* the aqueous cleavage of the Al-O bond of Al(OH)2(H2O)-OSi(OH)3 (a cluster model of a silicate of Al) by H3PO4, 3 further explicit waters, etchant at 1 mol/L, a path on which the metal first binds the new group: PBE0-D3(BJ)/SMD//B3LYP-D4 (remark: this method missed its lab check; includes the metal's uptake of water; the metal may hold too few waters; forms with a further bridge, which can be much lower, were left out) Gibbs free energy at 25 °C of the 3rd intermediate (bond uncleaved, newly coordinated non-aqua ligand on the metal) minus that of the isolated reactants -31.3 kJ/mol, Gibbs free energy of the product complex relative to the separated reactants at 25 °C -31.2 kJ/mol
* cleavage of the Si–N bond of the silicon nitride cluster model Si(NH₂)₃-NH₂ by NH₃ in aqueous solution, 1 M etchant, 3 more waters treated explicitly, associative channel: PBE0-D3(BJ)/SMD//B3LYP-D4 (remark: this method missed its lab check) Int3 adduct free energy vs. free reactants (25 °C) 50.7 kJ/mol, Gibbs free energy of the product complex relative to the separated reactants at 25 °C 3.2 kJ/mol
* the aqueous cleavage of the Si-O bond of Si(OSiH3)F2-OSiH3 (a cluster model of SiO2) by H2F3⁻, 3 further explicit waters, etchant at 1 mol/L, associative path: PBE0-D3(BJ)/SMD//B3LYP-D4 (remark: this method missed its lab check) Int3 adduct free energy vs. free reactants (25 °C) 11.9 kJ/mol
* aqueous-phase Si–O bond cleavage of Si(NH₂)₃–OSiH₃ (silicon oxynitride cluster) by F⁻ in the presence of NH₄⁺, 1 M pre-complexed etchant, +3 explicit H2O, associative route: PBE0-D3(BJ)/SMD//B3LYP-D4 (remark: this method missed its lab check) Int3 adduct free energy vs. free reactants (25 °C) -21.9 kJ/mol, ΔG‡ of TS4 (Si–O bond scission) measured from the separated reactants at 25 °C 36.4 kJ/mol, Gibbs free energy of the product complex relative to the separated reactants at 25 °C -11.2 kJ/mol
* the aqueous cleavage of the Al-As bond of Al(OH)2(H2O)-AsH2 (a cluster model of AlAs) by H3PO4, 3 further explicit waters, etchant at 1 mol/L, a path on which the metal first binds the new group: PBE0-D3(BJ)/SMD//B3LYP-D4 (remark: this method missed its lab check; includes the metal's uptake of water; the metal may hold too few waters) Gibbs free energy at 25 °C of the 3rd intermediate (bond uncleaved, newly coordinated non-aqua ligand on the metal) minus that of the isolated reactants -67.2 kJ/mol, Gibbs free energy of the product complex relative to the separated reactants at 25 °C -98.6 kJ/mol
* the aqueous cleavage of the Si-Si bond of SiH2(NH2)-SiH3 (a cluster model of silicon-rich nitride) by HF2⁻, 3 further explicit waters, etchant at 1 mol/L, associative path: r2SCAN-D4/SMD//B3LYP-D4 (remark: this method missed its lab check) G_rel of intermediate 3 (bond cleaved, new substituent on the central atom, 25 °C, zero at isolated reactants) -2.9 kJ/mol, G(TS4) − G(separated reactants) for H transfer at 25 °C 2.2 kJ/mol, Gibbs free energy of the product complex relative to the separated reactants at 25 °C -123.2 kJ/mol
* OH⁻-induced splitting of the Si–N bond of the water-solvated silicon nitride cluster SiF₃-NHSiH₃, 1 M etchant, 6 more waters treated explicitly, associative channel: LC-ωPBE-D3(BJ)/SMD//B3LYP-D4 (remark: this method missed its lab check) Int3 adduct free energy vs. free reactants (25 °C) -78.5 kJ/mol, ΔG‡ of TS4 (Si–N bond scission) measured from the separated reactants at 25 °C -62.5 kJ/mol, Gibbs free energy of the product complex relative to the separated reactants at 25 °C -95.2 kJ/mol
* cleavage of the Ge–Ge bond in the Ge cluster model Ge(OH)₂F-GeH₃ by aqueous OH⁻, 1 M etchant, 3 more waters treated explicitly, associative channel: LC-ωPBE-D3(BJ)/SMD//B3LYP-D4 (remark: this method missed its lab check) G_rel of intermediate 3 (bond cleaved, new substituent on the central atom, 25 °C, zero at isolated reactants) 76.1 kJ/mol, G(TS4) − G(separated reactants) for H transfer at 25 °C 71.3 kJ/mol, Gibbs free energy of the product complex relative to the separated reactants at 25 °C -31.6 kJ/mol
* cleavage of the B–N bond between B(NH₂)₂ and NHB(NH₂)₂ by H₃PO₄ (aq), cluster model of BN, 1 M etchant, 3 more waters treated explicitly, associative channel: ωB97M-V/SMD//B3LYP-D4 (remark: this method missed its lab check) Int3 adduct free energy vs. free reactants (25 °C) -33.8 kJ/mol, ΔG‡ of TS4 (B–N bond scission) measured from the separated reactants at 25 °C -3.3 kJ/mol, Gibbs free energy of the product complex relative to the separated reactants at 25 °C -97.6 kJ/mol
* HF₂⁻-induced splitting of the Si–N bond of the water-solvated silicon nitride cluster Si(NH₂)₂F-NHSiH₃, 1 M etchant, 6 more waters treated explicitly, associative channel: PBE0-D3(BJ)/SMD//B3LYP-D4 (remark: this method missed its lab check) Int3 adduct free energy vs. free reactants (25 °C) -37.7 kJ/mol, Gibbs free energy change at 25 °C from the separated reactants to transition state 4 (in which 2 H transfers occur) -8.2 kJ/mol, ΔG of adduct intermediate IM4 with respect to the separate reactants at 25 °C -14.2 kJ/mol, Gibbs energy change from the separated reactants to the fifth transition state (Si–N bond rupture) at 25 °C 5.3 kJ/mol
* the aqueous cleavage of the Si-Si bond of SiF3-SiH(SiH3)2 (a cluster model of silicon) by water, 3 further explicit waters, in pure water, associative path: PBE0-D3(BJ)/SMD//B3LYP-D4 (remark: this method missed its lab check) Int3 adduct free energy vs. free reactants (25 °C) 6.5 kJ/mol, Gibbs energy of the fourth transition state relative to the separated reactants (Si-Si breaks and 2 H transfers, 25 °C) 74.2 kJ/mol, Gibbs free energy of the product complex relative to the separated reactants at 25 °C -66.1 kJ/mol